Simulation summary

Cl on the Al site at the (101)[010] symmetric tilt grain boundary in θ-CuAl<sub>2</sub>, 1 solute atom per 0.92 nm²; DFT-r2SCAN (remark: not checked against measurements; a lower structure of the clean boundary exists; the solute relaxes over 1 Å off that site); E<sub>seg</sub>,min (from a substitutional site in bulk CuAl<sub>2</sub>, negative if bound): -1.12 eV